{"compound": "Ge", "space_group": "Fd-3m", "system": "ordered alloy with Sn on 1 of 16 Ge sites, neutral Ge15Sn cell of symmetry R3m, in tension along [111], other stresses relaxed", "method": "DFT (r2SCAN)", "distance between the Ge-Ge neighbours that the load stretches most (at 0% tensile strain) [Å]": 2.490, "distance between the Ge-Ge neighbours that the load stretches most (at 1% tensile strain) [Å]": 2.508, "distance between the Ge-Ge neighbours that the load stretches most (at 2.5% tensile strain) [Å]": 2.535, "distance between the Ge-Ge neighbours that the load stretches most (at 5% tensile strain) [Å]": 2.585, "distance between the Ge-Ge neighbours that the load stretches most (at 7.5% tensile strain) [Å]": 2.640, "distance between the Ge-Ge neighbours that the load stretches most (at 10% tensile strain) [Å]": 2.703}